DFT results

According to r2SCAN, an H on metal at an O vacancy holding one H (charge -1; with two electrons trapped on metals) in amorphous mixed oxide of indium, gallium and zinc in the atomic proportions 2:1:3 (remark: such values missed their lab check, which had only other elements; a learned potential made the glass; most sites may ionize in a larger cell; some sites aren't minima in HSE06; some sites include a lasting rearrangement of the glass; most sites are probably less stable than at charge +1) has an arithmetic mean of the ²H C_Q magnitudes at 25 sites of 0.055 MHz, a minimum magnitude of the ²H quadrupolar coupling constant C_Q over 25 sites of 0.033 MHz, a magnitude of the ²H NQCC C_Q, highest of 25 sites of 0.090 MHz, a SD (1σ) of abs(C_Q) for ²H over 25 sites of 0.013 MHz, an average of abs(C_Q) for hydrogen-2 over the 4 sites where it is bound to 2 In of 0.045 MHz and a mean absolute value of C_Q(H-2) over the 5 sites bonded to 1 In plus 1 Zn of 0.064 MHz. At the HSE06 on r2SCAN geometries level, an H on metal at an O vacancy holding two H (charge +2) in amorphous In-Zn oxide (In:Zn = 1:1) (remark: such values missed their lab check, which had only other elements; a learned potential made the glass; some sites aren't minima in HSE06; some sites include a lasting rearrangement of the glass) shows an arithmetic mean of the ²H C_Q magnitudes at 7 sites of 0.047 MHz, a minimum magnitude of the ²H quadrupolar coupling constant C_Q over 7 sites of 0.038 MHz, a magnitude of the ²H NQCC C_Q, highest of 7 sites of 0.061 MHz and a SD (1σ) of abs(C_Q) for ²H over 7 sites of 0.008 MHz. At the r2SCAN level, an H on metal at an O vacancy holding one H (charge -1; with two electrons trapped on metals) in amorphous mixed oxide of indium, gallium and zinc in the atomic proportions 3:2:1 (remark: such values missed their lab check, which had only other elements; a learned potential made the glass; most sites may ionize in a larger cell; some sites include a lasting rearrangement of the glass; most sites are probably less stable than at charge +1) shows an arithmetic mean of the ²H C_Q magnitudes at 32 sites of 0.064 MHz, a minimum magnitude of the ²H quadrupolar coupling constant C_Q over 32 sites of 0.023 MHz, a magnitude of the ²H NQCC C_Q, highest of 32 sites of 0.102 MHz, a SD (1σ) of abs(C_Q) for ²H over 32 sites of 0.016 MHz, an average of abs(C_Q) for hydrogen-2 over the 3 sites where it is bound to 2 Ga of 0.068 MHz and a mean absolute value of C_Q(H-2) over the 7 sites bonded to 1 Ga plus 1 Zn of 0.077 MHz. At the HSE06 on r2SCAN geometries level, an H on metal at an O vacancy holding two H (charge +2) in a-In-Zn-O (cation ratio In:Zn = 1:3) (remark: such values missed their lab check, which had only other elements; a learned potential made the glass) shows an arithmetic mean of the ²H C_Q magnitudes at 7 sites of 0.049 MHz, a minimum magnitude of the ²H quadrupolar coupling constant C_Q over 7 sites of 0.039 MHz, a magnitude of the ²H NQCC C_Q, highest of 7 sites of 0.069 MHz and a SD (1σ) of abs(C_Q) for ²H over 7 sites of 0.010 MHz. According to HSE06 on r2SCAN geometries, an H on metal at interstitial H (charge -1) in a-Ga-Zn-O (cation ratio Ga:Zn = 2:1) (remark: such values missed their lab check, which had only other elements; a learned potential made the glass; some sites include a lasting rearrangement of the glass; most sites probably have a lower form) has an arithmetic mean of the ²H C_Q magnitudes at 32 sites of 0.071 MHz, a minimum magnitude of the ²H quadrupolar coupling constant C_Q over 32 sites of 0.043 MHz, a magnitude of the ²H NQCC C_Q, highest of 32 sites of 0.091 MHz, a SD (1σ) of abs(C_Q) for ²H over 32 sites of 0.012 MHz, an average of abs(C_Q) for hydrogen-2 over the 10 sites where it is bound to 1 Ga of 0.075 MHz and an average of abs(C_Q) for hydrogen-2 over the 5 sites where it is bound to 2 Ga of 0.076 MHz. At the r2SCAN level, an H on metal at an O vacancy holding one H (charge +1) in amorphous mixed oxide of indium, gallium and zinc in the atomic proportions 1:4:1 (remark: such values missed their lab check, which had only other elements; a learned potential made the glass; some sites include a lasting rearrangement of the glass) shows a mean absolute value of C_Q(H-2) over the 3 sites bonded to 1 Ga plus 1 Zn of 0.084 MHz and a mean absolute value of C_Q(H-2) over the 3 sites bonded to 1 In plus 1 Ga of 0.068 MHz. At the r2SCAN level, an H on metal at an O vacancy holding one H (charge +1) in amorphous In-Ga-Zn oxide (In:Ga:Zn = 2:1:1) (remark: such values missed their lab check, which had only other elements; a learned potential made the glass; some sites include a lasting rearrangement of the glass) shows an arithmetic mean of the ²H C_Q magnitudes at 24 sites of 0.052 MHz, a minimum magnitude of the ²H quadrupolar coupling constant C_Q over 24 sites of 0.021 MHz, a magnitude of the ²H NQCC C_Q, highest of 24 sites of 0.084 MHz, a SD (1σ) of abs(C_Q) for ²H over 24 sites of 0.017 MHz and an average of abs(C_Q) for hydrogen-2 over the 4 sites where it is bound to 2 In of 0.048 MHz. According to HSE06 on r2SCAN geometries, an H on metal at an O vacancy holding one H (charge -1; with two electrons trapped on metals) in amorphous mixed oxide of indium, gallium and zinc in the atomic proportions 1:1:4 (remark: such values missed their lab check, which had only other elements; a learned potential made the glass; most sites may ionize in a larger cell; some sites include a lasting rearrangement of the glass; most sites are probably less stable than at charge +1) has an arithmetic mean of the ²H C_Q magnitudes at 22 sites of 0.062 MHz, a minimum magnitude of the ²H quadrupolar coupling constant C_Q over 22 sites of 0.034 MHz, a magnitude of the ²H NQCC C_Q, highest of 22 sites of 0.086 MHz, a SD (1σ) of abs(C_Q) for ²H over 22 sites of 0.015 MHz, a mean absolute value of C_Q(H-2) over the 5 sites bonded to 1 Ga plus 1 Zn of 0.067 MHz and a mean absolute value of C_Q(H-2) over the 3 sites bonded to 1 In plus 1 Zn of 0.054 MHz.